Calculated properties

r2SCAN meta-GGA gives PdPtGe in No. 119 a lattice constant a of 3.997 Å and a lattice constant c of 6.194 Å. DFT (PBEsol) predicts that a slab model of the (100) surface of BaPtAuBi2 (about 10 Å thick (on the ordered crystal's own axes)) has a lattice constant a of 4.887 Å, a lattice constant b of 10.98 Å, a mean distance to the nearest neighbour of 2.865 Å and a height between the outermost atoms of 8.288 Å. r2SCAN meta-GGA gives In7GaAs6Sb2 in Pm a lattice constant a of 10.68 Å, a lattice constant b of 4.357 Å and a lattice constant c of 10.70 Å. r2SCAN meta-GGA predicts that Ca2Pt7GaP3 in No. 119 has a lattice constant a of 4.006 Å and a lattice constant c of 27.14 Å. HSE06 hybrid DFT predicts that ordered CdS0.4Se0.6 in No. 44 has a lattice constant a of 4.270 Å, a lattice constant b of 21.39 Å, a lattice constant c of 6.038 Å, a density of 5.197 g/cm³, a mean distance to the nearest neighbour of 2.595 Å and a shortest distance between two atoms of 2.558 Å. r2SCAN meta-GGA predicts that lead incorporated on the molybdenum sublattice (PbMo) in TaMo2 in No. 139 (1 in 18) has a lattice constant a of 3.210 Å, a lattice constant c of 9.674 Å, a mean distance from the doped site to its 8 nearest neighbours of 2.850 Å and a change in volume per atom of 1.801 %. r2SCAN meta-GGA predicts that Nb4VMn5 in No. 123 has a lattice constant a of 3.015 Å, a lattice constant c of 15.08 Å, a density of 8.447 g/cm³, a mean distance to the nearest neighbour of 2.603 Å and a shortest distance between two atoms of 2.548 Å. DFT (PBEsol) predicts that Fe2Co3 in No. 166 (remark: not the ground state) has a lattice constant a of 2.453 Å, a lattice constant c of 30.32 Å, a density of 9.099 g/cm³, a mean distance to the nearest neighbour of 2.451 Å and a shortest distance between two atoms of 2.450 Å.